Simulation summary

formula, space group, case, method, remark, result
α-cristobalite SiO2(101) surface with 4.9 single silanol groups per nm², -, "C atom (in C4H12N2Sn; bonded to 3 H and N; C-N 1.44 Å) of the adsorbed product of the step O-Sn(NMe2)3* + H → O-Sn(NMe2)2* + HNMe2 (earlier: Sn(NMe2)4 binds at O-H and loses NMe2 as HNMe2), coverage = 0.61/nm2", PBEsol ΔSCF on r²SCAN+rVV10 geometries, "its lab check passed, but had no case like this; the product may have lower forms", "C 1s BE (vs. E_vac of the adsorbate-free surface, one-point calibration to experiment) 291.49 eV"
gas-phase dissociative ionization e⁻ + Te(NMe2)(OH) → Te(OH)⁺ + NMe2 + 2 e⁻, -, -, CCSD(T)//ωB97X-D3(BJ), not checked against measurements, thermodynamic threshold (T = 0 K) 10.62 eV
clean (0001)-oriented α-Al2O3 surface, -, "surface Al atom (bonded to 5 O; 0.6 Å below the adsorbate-free surface's top heavy atom) beside reacted Ta(NMe2)5 (split into C8H24N4Ta (on Al and O) and C2H6N (on Al)), coverage = 0.73/nm2", r²SCAN ΔSCF on r²SCAN+rVV10 geometries, "its lab check passed, but had no case like this; its calibration, in a metal, may not carry over; other products may be lower", "Al 2p3/2 BE (vs. E_vac of the adsorbate-free surface, one-point calibration to experiment) 78.17 eV"
"As dangling bond (backed by one As, one Ga and one In) with O in place of the As near the interface of Al2O3 on As-terminated In0.5Ga0.5As(001)", -, "0.9 Å deep in In0.5Ga0.5As, interface 1, top As-terminated In0.5Ga0.5As(001)/Al2O3 interface", HSE06, one site in one model; one charge is only metastable; this method missed its lab check, "Et − Ev (+1/0), In0.5Ga0.5As -0.08 eV"
bare Rh(111), -, "O atom (bonded to O, and to Rh of the surface; one of 2 alike) of intact adsorbed O3, coverage 1.01 per nm²", PBEsol ΔSCF on r²SCAN+rVV10 geometries, "at best metastable, as a reacted form is lower", "O 1s binding energy (referenced to the Fermi level, calibrated to one measured line) 530.63 eV"
SiO2 on Si3N4 (model 2), -, O atom (bonded to 2 Si at 1.64 to 1.66 Å with an angle of 138°; 2.1 Å into the amorphous SiO2 from the interface) in a stack, HSE06 ΔSCF, atoms' shifts narrowly missed their lab check; one small model of the interface, O 1s binding energy shift relative to the average inside the amorphous SiO2 -0.24 eV
non-crystalline InGaZnO4, -, "O atom (neighbours Ga at 1.83 Å (which has 4 O), Zn at 1.91 Å (3 O), In at 2.03 Å (3 O); 2.98 Å from the defect) at an O vacancy holding one H (charge 0; as H on metal; the missing O was bonded to 3 In and 1 Zn; nearest metals In at 2.1 Å, Zn at 2.3 Å, In at 2.5 Å, In at 2.8 Å and Ga at 3.0 Å)", HSE06 on r²SCAN geometries, a learned potential made the glass; this form is never the stable one in HSE06, l = 0 component of the spin population in the atom's PAW augmentation sphere 0.005 electrons; p spin population ρp inside the atom's PAW sphere 0.060 electrons
"Hf0.5Zr0.5O2 with tungsten on 6.25% of its cation sites and charge-compensating vacancies on 3.12% of its cation sites, in the polar orthorhombic Pca2_1 phase", -, "stress-free, one Zr15Hf14W2O64 SQS, monodomain, 1 = long axis, 3 = polarization direction with fluorite as the nonpolar reference", PBEsol, not checked against measurements, stress-form piezoelectric constant (e33) -1.51 C m⁻²; stress-form piezoelectric constant (e31) -2.06 C m⁻²; stress-form piezoelectric constant (e32) -1.57 C m⁻²; stress-form piezoelectric constant (e15) -0.30 C m⁻²; stress-form piezoelectric constant (e24) 0.61 C m⁻²
bare monoclinic HfO2(-111), -, "surface Hf atom (bonded to 6 O, and to C of the adsorbate; 0.8 Å below the adsorbate-free surface's top heavy atom) beside intact adsorbed InMe3, coverage 0.76 per nm²", HSE06 ΔSCF on r²SCAN+rVV10 geometries, "its lab check passed, but had no case like this; less sure for a transition metal in a compound", Hf 4f7/2 binding energy shift relative to the substrate peak 0.07 eV
adsorbed cyclo[CH2CH2CH2CHCH] on the Ni-terminated δ-Ni2Si(100) surface (axes b < a < c), -, -, rev-vdW-DF2, this method missed its lab check on binding energies, harmonic free energy of adsorption at 10 Pa and 200 °C -0.25 eV; harmonic free energy of adsorption at 10 Pa and 300 °C 0.02 eV; harmonic free energy of adsorption at 10 Pa and 400 °C 0.28 eV
TiN, #225, "compression ∥ [110], all other σij = 0", r²SCAN, -, transverse strain ε_[001] under an applied compressive strain of 0.8% 0.1 %; transverse strain ε_[001] under an applied compressive strain of 2% 0.3 %; transverse strain ε_[001] under an applied compressive strain of 4% 0.5 %; transverse strain ε_[001] under an applied compressive strain of 6% 0.7 %; transverse strain ε_[001] under an applied compressive strain of 8% 0.9 %; transverse strain ε_[001] under an applied compressive strain of 10% 1.0 %
gas-phase reaction of Mo(CO)5 with H2O giving the oxidative-addition product MoH(OH)(CO)5, -, -, PW6B95-D3(BJ)//ωB97X-D3(BJ), the same calculation in ωB97M-V missed its lab check on activation energies, H(TS) − H(separated reactants) at 298 K on the singlet (S = 0) surface 113.1 kJ/mol
vapor-phase reaction of the trimethylenemethane complex Ru(TMM)(CO)2 with SiH4 yielding RuH(SiH3)(TMM)(CO)2, -, tmm: trimethylenemethane, collision theory for hard spheres 5 Å across, "not checked against measurements; no saddle was found, and the real rate may be far lower; may be far slower at low pressure", "log10 rate constant (upper bound, cm3 molecule-1 s-1, 100 °C, high-P limit) -9.4; log10 rate constant (upper bound, cm3 molecule-1 s-1, 200 °C, high-P limit) -9.3; log10 rate constant (upper bound, cm3 molecule-1 s-1, 300 °C, high-P limit) -9.3; log10 rate constant (upper bound, cm3 molecule-1 s-1, 400 °C, high-P limit) -9.3"
gaseous Ga(acac)2, -, name: bis(acetylacetonato)gallium, binary-encounter-Bethe (BEB) theory on Hartree-Fock orbitals with an ωB97M-V threshold, not checked against measurements, peak value of the total electron ionisation cross-section Q_ion 30.2 Å²; peak position of the electron-impact ionization cross section 83 eV
gas-phase dissociative ionization e⁻ + CNMe → CH2NC⁺ + H + 2 e⁻, -, parent molecule: methyl isocyanide, CCSD(T)//ωB97X-D3(BJ), -, thermodynamic threshold (T = 0 K) 13.44 eV
"one Nb atom on free-standing monolayer 1H-TaS2 with two S vacancies, one in each face and as close as they can be", -, -, RPBE on rev-vdW-DF2 geometries, the same calculation in r2SCAN+rVV10 missed its lab check; a lower state that displaces an atom of the sheet isn't counted, "adsorption energy at the most stable site, relative to the isolated atom (positive = bound) 5.80 eV; energy of the most strongly bound site measured from the adatom state on the pristine sheet 0.01 eV"
CoSi2, #225, Co-site Al, r²SCAN, -, q_Bader(Al) 1.87 e; magnetic moment on the Al atom 0.0 μ_B; defect relaxation volume 10.4 Å³; nearest Al–Si separation 2.48 Å
gas-phase oxidative addition Ir(C2H4)(acac) + NH3 → IrH(C2H4)(acac)(NH2), -, acac: acetylacetonate, ωB97M-V//ωB97X-D3(BJ), this method missed its lab check on transition metals' reaction enthalpies, ΔHr(T = 298 K) -116.1 kJ/mol; free enthalpy of reaction ΔrG at 100 °C and 1 bar -57.3 kJ/mol; free enthalpy of reaction ΔrG at 200 °C and 1 bar -41.6 kJ/mol; free enthalpy of reaction ΔrG at 300 °C and 1 bar -26.0 kJ/mol; free enthalpy of reaction ΔrG at 400 °C and 1 bar -10.7 kJ/mol
the Σ59 (553)[1-10] symmetric tilt grain boundary in CsCl-type RuAl, -, -, r²SCAN, not checked against measurements, work of separation 4.17 J/m^2
reaction Zr(N(CH3)2)(Cp)* → Zr(N(CH3)2)* + (Cp)* on Si-terminated ZrSi2(021) (axes c < a < b), -, -, RPBE//rev-vdW-DF2, this method puts whole depositions too far uphill, "reaction energy E_rxn, non-interacting separate adsorbates 0.71 eV"
aqueous [Ce(C5H7O2)(OH)(H2O)5]⁺ ion, -, "dodecahedral, doublet, ligand bound by 2 carbonyl O; ligand, in any protonation state: acetylacetonate", B3LYP-D4/C-PCM with no outer waters, -, largest harmonic wavenumber 3866 cm-1
scission of surface-bound B2 to 2 surface-bound B atoms on the Al/Rh termination of RhAl(110), -, -, harmonic transition-state theory on RPBE//rev-vdW-DF2, "the barrier may be too low, as DFT didn't follow the whole path", "log10 k_fwd (s⁻¹) at 200 °C 4.4; log10 k_fwd (s⁻¹) at 300 °C 5.9; log10 k_fwd (s⁻¹) at 400 °C 7.0; common logarithm of the rate constant of the back reaction in s⁻¹ per site, at 300 °C and unit coverages 1.1"
clean cobalt (0001) surface, -, "reaction Hf(NO3)4 → HfN4O12* (with its ring open), A = 0.84 nm² per cell", RPBE//r²SCAN+rVV10, "r2SCAN+rVV10 missed its lab check on barriers; a lower path may exist; a lower, reacted state exists", activation barrier from the adsorbed state 0.04 eV
the gas-phase dissociation V(NMe2)4⁺ → V(NMe2)3⁺ + NMe2, -, -, ωB97M-V//ωB97X-D3(BJ), not checked against measurements, dissociation energy (T = 0 K) 2.82 eV
one added water molecule (whole or as two hydroxyls) in amorphous In-Ga-Zn oxide (In:Ga:Zn = 2:1:3), -, "mean over sites beside voids, Fermi level at the conduction band minimum, against water vapour", r²SCAN, "a learned potential made the glass; not checked against measurements, and a related check on crystals missed; without dispersion", "formation energy (charge 0, as two hydroxyls) -1.21 eV; formation energy (charge 0, as a whole molecule) -0.48 eV"
GaN, #186, "ordered alloy with Al substituting for 1 of 6 Ga atoms, wurtzite, charge-neutral Ga5AlN6 supercell, space group P31m, uniaxial tension along [0001], other stress components relaxed", RPBE, not checked against measurements; earlier instabilities weren't tested, ideal tensile strength (first maximum of the true stress) 27.5 GPa; engineering strain corresponding to the ideal tensile strength 12.5 %; solute-induced relative change in the host's ideal strength in tension 5.2 %
"AlH2(N(CH3)2) on Al3Ta(110), Al termination", -, -, RPBE//rev-vdW-DF2, the same calculation in rev-vdW-DF2 missed its lab check, "energy of adsorption (negative = exothermic) -1.57 eV; formation energy relative to Al(s), CH4(g), NH3(g) and H2(g) 1.20 eV"
clean (110) surface of NiAl, -, "N atom (bonded to 2 H and C, and to Al of the surface) of intact adsorbed tBuNH2, coverage = 1.08/nm2", PBEsol ΔSCF on r²SCAN+rVV10 geometries, not checked against measurements, "core-level N 1s binding-energy shift (relative to N bonded to 2 H and C in gaseous tBuNH2, after adding the adsorbate-free surface's work function) 0.09 eV"
SiO2 on the (001) surface of Si0.5Ge0.5 constrained in plane to the silicon lattice, -, Si atom (bonded to 4 O at 1.62 to 1.63 Å; 4.1 Å into the amorphous SiO2 from the interface) in a stack, HSE06, one small model of the interface; the alloy is an ordered stand-in, Si IAO charge (ground state) 1.86 e
the gas-phase dissociative ionization e⁻ + BH(NH2)2 → B(NH2)2 + H⁺ + 2 e⁻, -, -, PBE0-D3(BJ)//ωB97X-D3(BJ), not checked against measurements, thermodynamic threshold (T = 0 K) 18.00 eV
zinc-blende GaAs, -, "Ga-site Al, electrically neutral", PBEsol, -, direction-independent on-site spring constant k of aluminum 9.7 eV/Å²
gas-phase reaction PtCl2(CO)2 → PtCl(CO)2 + Cl, -, -, PBE0-D3(BJ), not checked against measurements, "ΔHr(T = 298 K) 323.1 kJ/mol; ΔrS at 298 K, 1 bar 155 J/(mol K)"